{"formula": "RuGe", "sg": "#221", "xc": "r²SCAN", "B_0 [GPa]": 234}
{"formula": "MnSbO4", "sg": "#65", "xc": "r²SCAN+U", "B_0 [GPa]": 161}